Simulation summary

Crystal; Space group; Case; Theory; Remark; Result
C15 MgZn2; Fd-3m; started as Fd-3m; MACE-MPA-0 (machine-learned potential); -; relative energy vs. the P63/mmc polymorph 10.30 meV/atom
SrZn2N2; P2/m; -; optB88-vdW; -; average volume per atom 15.1 Å3/atom
GaAl2Sb3; Cc, no. 9; -; DFT-PBE; doubtful: it includes the strain energy of another functional's geometry; E_f -0.17 eV atom⁻¹
CdZn2; P6/mmm, no. 191; -; DFT (r2SCAN); -; average volume per atom 17.4 Å3/atom
NiSnO2Cl2; -; sheet, +1.5% uniaxial strain along a shortest lattice vector, other dimensions held; HSEsol; -; computed bandgap 1.73 eV
MoWP2I2; P-6m2; -; LAK; doubtful: it includes the strain energy of another functional's geometry; E_f 0.34 eV atom⁻¹
magnesium silicon diphosphide; P3m1, no. 156; at the lattice parameters of MgSiAs2; DFT (r2SCAN); without LO-TO splitting; top zone-centre optical mode 517 cm-1
InGaAs2; P3m1; -; DFT-PBE; doubtful; "Voigt–Reuss–Hill shear modulus 28.43 GPa; Hill-averaged Young's modulus 72.61 GPa; C11 92.34 GPa; C12 40.65 GPa; C13 26.31 GPa; C33 117.5 GPa"